1. WTa5Te4 (C2/m), spin-restricted: r²SCAN+rVV10 formation energy -0.3 eV atom⁻¹
2. Al2Bi3Te3I2Br7 (Cm), spin-restricted: r²SCAN+D4 formation energy -0.8 eV atom⁻¹
3. B2O3 (C2): DFT-r2SCAN formation energy -2.5 eV atom⁻¹; vs experiment: B2O3 (phase not stated): formation enthalpy = -1271.9 kJ/mol, or -2.6365 eV/atom (single crystal, 298.15 K, fluorine combustion calorimetry)
4. In4K (I4/mmm): DFT-r2SCAN formation energy -0.3 eV atom⁻¹
5. LaPt4Cd (F-43m): DFT-r2SCAN formation energy -0.9 eV atom⁻¹
6. MnCoK2F6 (Fm-3m): r²SCAN+U formation energy -2.9 eV atom⁻¹
7. Pb4TlPd3Cs (P3m1): DFT-r2SCAN formation energy -0.2 eV atom⁻¹
8. HgBaGe (P63/mmc): DFT-r2SCAN formation energy -0.6 eV atom⁻¹
9. V2Ni2Sr4O11 (R-3m): DFT-r2SCAN formation energy -2.7 eV atom⁻¹
10. Mo3VO6 (R3): r²SCAN+U+rVV10 formation energy -2.1 eV atom⁻¹
11. MgPH2Br (Pmmn): DFT-r2SCAN formation energy -0.6 eV atom⁻¹
12. TlKF4 (P3121): DFT-HSE06 formation energy -2.2 eV atom⁻¹
13. NiMn3N (I4/mcm): DFT-r2SCAN formation energy -0.4 eV atom⁻¹
14. PtLiF6 (R-3): DFT-r2SCAN formation energy -1.9 eV atom⁻¹
15. NbEuNaKO5 (P4/nmm): DFT-r2SCAN formation energy -2.8 eV atom⁻¹
16. Ir2Tm (Fd-3m): DFT-PBE formation energy -0.8 eV atom⁻¹
17. CuCl2 (I-42d): r²SCAN+rVV10 formation energy -0.7 eV atom⁻¹; vs experiment: CuCl2 (C2/m): formation enthalpy = -220.1 kJ/mol (298 K)
18. FeCdO3 (Pnma): r²SCAN+U formation energy -1.3 eV atom⁻¹
19. KRh3Pb2 (P6/mmm): DFT-r2SCAN formation energy 0.1 eV atom⁻¹
20. Sn2KRb (C2/c): DFT-r2SCAN formation energy -0.4 eV atom⁻¹
21. VCoB3 (Cmcm): DFT-PBE formation energy -0.6 eV atom⁻¹
22. BeB2O4 (Cc): DFT-r2SCAN formation energy -2.7 eV atom⁻¹
23. SnGaSrH (P3m1): DFT-r2SCAN formation energy -0.6 eV atom⁻¹
24. Re3WO8 (P2): DFT-r2SCAN formation energy -1.8 eV atom⁻¹
25. OsSeI (P-3m1), spin-restricted: optB86b-vdW formation energy 0.2 eV atom⁻¹
26. NO2Br (Pnma): r²SCAN+rVV10 formation energy -0.1 eV atom⁻¹
27. ScAgTe2 (R-3m): HSEsol formation energy -0.9 eV atom⁻¹
28. RbSrTiNbO6 (Pmn21): DFT-r2SCAN formation energy -3.1 eV atom⁻¹
29. KBa2Tl (Fm-3m): DFT-r2SCAN formation energy -0.2 eV atom⁻¹
30. Sn2MgLu2 (I4/mmm): DFT-r2SCAN formation energy -0.5 eV atom⁻¹
31. AuK5Sb2 (R-3m): r²SCAN+rVV10 formation energy -0.6 eV atom⁻¹
32. Ir2ZnSe4 (Fd-3m): DFT-r2SCAN formation energy -0.5 eV atom⁻¹